First-principles data

| formula | system | theory | remark | ΔG⦵ at 25 °C [kJ/mol] |
|---|---|---|---|---|
| aqueous conversion of [TeO(C3H3O4)2(OH)3]⁻ (octahedral, singlet, ligand bound by 2 carboxyl O, protonated at carboxyl O ×2) to [TeO(C3H2O4)(C3H3O4)(OH)2]⁻ (octahedral, singlet, ligand bound by 3 carboxyl O, protonated at carboxyl O) | balanced by liquid water; ligand, in any protonation state: malonate | LC-ωPBE-D3(BJ)/SMD//B3LYP-D4 with no outer waters | not checked against measurements | -0.8 |
| aqueous conversion of [Y(C3H2O4)2(H2O)5]⁻ (square antiprismatic, singlet, ligand bound by 3 carboxyl O) to [Y(C3H2O4)2(H2O)6]⁻ (dodecahedral, singlet, ligand bound by 2 carboxyl O) | balanced by liquid water; ligand, in any protonation state: malonate | ωB97M-V/SMD//B3LYP-D4 with no outer waters | not checked against measurements | 19.4 |
| aqueous conversion of [ReO2(C6H6O7)(OH)(H2O)] (distorted octahedral, singlet, ligand bound by 1 alcohol O and 1 carboxyl O, protonated at carboxyl O ×2) to [ReO2(C6H6O7)(OH)] (octahedral, singlet, ligand bound by 1 alcohol O and 2 carboxyl O, protonated at carboxyl O ×2) | balanced by liquid water; ligand, in any protonation state: citrate | LC-ωPBE-D3(BJ)/SMD//B3LYP-D4 with no outer waters | not checked against measurements | -19.4 |
| aqueous conversion of [Sn(C3H2O4)(OH)]⁻ (distorted trigonal pyramidal, singlet, ligand bound by 2 carboxyl O) to [Sn(C3H2O4)(OH)(H2O)]⁻ (trigonal pyramidal, singlet, ligand bound by 1 carboxyl O) | balanced by liquid water; ligand, in any protonation state: malonate | PBE0-D3(BJ)/SMD//B3LYP-D4 with no outer waters | not checked against measurements | 27.1 |
| aqueous conversion of [Zr(C6H5O7)(OH)2(H2O)2]⁻ (capped octahedral, singlet, ligand bound by 1 alcohol O and 2 carboxyl O, protonated at carboxyl O) to [Zr(C6H6O7)(OH)3]⁻ (octahedral, singlet, ligand bound by 1 alcohol OH and 2 carboxyl O, protonated at carboxyl O and coordinated alcohol O) | balanced by liquid water; ligand, in any protonation state: citrate | PBE0-D3(BJ)/SMD//B3LYP-D4 with no outer waters | not checked against measurements | -6.6 |
| aqueous conversion of [Y(C2H5O7P2)(H2O)6] (square antiprismatic, singlet, ligand bound by 2 phosphoryl O, protonated at alcohol O and phosphoryl O) to [Y(C2H5O7P2)(H2O)5] (dodecahedral, singlet, ligand bound by 3 phosphoryl O, protonated at alcohol O and phosphoryl O) | balanced by liquid water; ligand, in any protonation state: 1-hydroxyethane-1,1-diphosphonate | r²SCAN-D4/SMD//B3LYP-D4 with no outer waters | not checked against measurements | 0.4 |
| aqueous conversion of [Ti(C6H6O7)(OH)(H2O)2]⁺ (distorted octahedral, singlet, ligand bound by 1 alcohol O and 2 carboxyl O, protonated at carboxyl O ×2) to [Ti(C6H7O7)(OH)2(H2O)2]⁺ (octahedral, singlet, ligand bound by 1 alcohol OH and 1 carboxyl O, protonated at carboxyl O ×2 and coordinated alcohol O) | balanced by liquid water; ligand, in any protonation state: citrate | PBE0-D3(BJ)/SMD//B3LYP-D4 with no outer waters | not checked against measurements | 13.4 |
| the aqueous conversion of [Ba(C2H4NO2)(H2O)8]⁺ (capped square antiprismatic, singlet, ligand bound by 1 carboxyl O) to [Ba(C2H4NO2)(H2O)7]⁺ (dodecahedral, singlet, ligand bound by 1 carboxyl O) | balanced by liquid water; ligand, in any protonation state: glycinate | r²SCAN-D4/SMD//B3LYP-D4 with no outer waters | not checked against measurements | 4.0 |
| aqueous conversion of [Pt(C2H6NO)(H2O)2]⁺ (square planar, singlet, ligand bound by 1 alcohol O and 1 amine N) to [Pt(C2H7NO)(OH)(H2O)2]⁺ (square planar, singlet, ligand bound by 1 amine N, protonated at alcohol O) | balanced by liquid water; ligand, in any protonation state: ethanolamine | ωB97M-V/SMD//B3LYP-D4 with no outer waters | not checked against measurements | 12.8 |
| aqueous conversion of [Zn(C2H2N3)(C2H3N3)(H2O)4]⁺ (octahedral, singlet, ligand bound by 2 ring N, protonated at ring N) to [Zn(C2H3N3)2(OH)(H2O)]⁺ (tetrahedral, singlet, ligand bound by 2 ring N, protonated at ring N ×2) | balanced by liquid water; ligand, in any protonation state: 1,2,4-triazole | r²SCAN-D4/SMD//B3LYP-D4 with no outer waters | not checked against measurements | 3.5 |
| aqueous conversion of [WO(H3SiO4)(OH)2(H2O)2] (distorted octahedral, doublet, ligand bound by 1 O, protonated at O ×3) to [WO(H3SiO4)(OH)2(H2O)] (trigonal bipyramidal, doublet, ligand bound by 1 O, protonated at O ×3) | balanced by liquid water; ligand, in any protonation state: silicate | ωB97M-V/SMD//B3LYP-D4 with no outer waters | not checked against measurements | -6.8 |
| aqueous conversion of [Sn(C2H3N3)2(H2O)3]²⁺ (roughly square pyramidal, singlet, ligand bound by 2 ring N, protonated at ring N ×2) to [Sn(C2H3N3)2(H2O)2]²⁺ (seesaw, singlet, ligand bound by 2 ring N, protonated at ring N ×2) | balanced by liquid water; ligand, in any protonation state: 1,2,4-triazole | r²SCAN-D4/SMD//B3LYP-D4 with no outer waters | not checked against measurements | -6.9 |